First-principles data

β-Si3N4 (P63/m), Mg on Si's site, charge -1, spin 1/2, about Cs symmetry, nucleus: Si with 4 N at 1.64 to 1.77 Å, 3.52 Å from the atom with the most spin, mean of 2 alike; DD-PBE0 on HSE06 geometries (remark: the isotropic part lacks core polarization); isotropic ²⁹Si hyperfine coupling a: 3.29 MHz; axial ²⁹Si hyperfine coupling b (A∥ = a + 2b): -0.39 MHz
bare AlN(10-10), C atom (in C3H9Si; bonded to 3 H and Si; one of 2 alike) of the adsorbed product of the step SiMe3(NMe2) → SiMe3* + NMe2*, coverage 1.08 per nm²; HSE06 ΔSCF on r2SCAN+rVV10 geometries (remark: its lab check passed, but had no case like this; the product may have lower forms); core-level C 1s binding energy (from the vacuum level of the adsorbate-free surface, calibrated to one measured line): 288.68 eV
loss of NH2 from gas-phase SnCl(NH2)2⁺ to form SnCl(NH2)⁺; ωB97M-V//ωB97X-D3(BJ) (remark: not checked against measurements); dissociation energy at 0 K: 2.95 eV
the gas-phase ion-pair formation e⁻ + AlF3(NCMe) → AlF3⁻ + MeCN⁺ + e⁻, NCMe: acetonitrile; ωB97M-V//ωB97X-D3(BJ) (remark: not checked against measurements); thermochemical threshold energy at 0 K: 12.36 eV
BH3 adsorbed on Ir(111) precovered with 13.6 F per nm², 1.03 nm² cell; rev-vdW-DF2; longest B-H bond length within the adsorbate: 1.21 Å
reactant complex of the gas-phase abstraction Ir(acac)(CO)2 + H → Ir(CH3C(O)CHC(CH2)O)(CO)2 + H2, doublet; acac: acetylacetonate; PW6B95-D3(BJ)//ωB97X-D3(BJ) (remark: not checked against measurements); enthalpy at 298 K relative to the separated reactants: -109.1 kJ/mol
Ru(cod) adsorbed on Ru(0001), cod: 1,5-cyclooctadiene; r2SCAN+rVV10//rev-vdW-DF2 (remark: the same calculation in rev-vdW-DF2 missed its lab check); formation energy (against Ru(s), CH4(g) and H2(g)): 8.00 eV
gas-phase CO⁺ formation via e⁻ + SnF4(CO) → SnF4 + CO⁺ + 2e⁻; r2SCAN-D4//ωB97X-D3(BJ) (remark: not checked against measurements); thermochemical threshold energy at 0 K: 14.12 eV
gas-phase dissociative electron attachment e⁻ + MoO2(OMe)2 → MoO2(OMe) + OCH3⁻; CCSD(T)//ωB97X-D3(BJ) (remark: not checked against measurements; some of this molecule's thresholds have a large triples correction); thermochemical threshold energy at 0 K: 2.66 eV
divanadium nitride (P-31m), Ru-on-N substitution, lowest-energy inequivalent site, rich limits bounded by the elemental phases or spontaneous vacancy formation, competing compounds not considered; PBEsol on r2SCAN geometries (remark: not checked against measurements); solution energy (V-rich, Ru from bulk Ru): 3.62 eV; solution energy (N-rich, Ru from bulk Ru): 6.99 eV
adsorbed WCl5 on a fluorinated monoclinic HfO2 (-111) surface carrying 18.3 F atoms per nm², 0.76 intact molecules per nm²; r2SCAN+rVV10 (remark: not checked against measurements; the surface is metastable, as it has a lower form; a bond of the surface opens); adsorption energy (negative if bound): -1.22 eV
aqueous Si–O scission in a Si(OH)2F-OSiH3 cluster used to model SiO2 (H2O as the attacking species, F⁻ as the assisting anion), 1 M etchant, 3 more waters treated explicitly, associative channel; ωB97M-V/C-PCM//B3LYP-D4 (remark: this method missed its lab check; in ωB97M-V/SMD it lies below a neighboring minimum, so is no barrier from that side; the vibrations don't confirm a saddle); Gibbs energy of the second transition state relative to the separated reactants (H transfer, 25 °C): 34.3 kJ/mol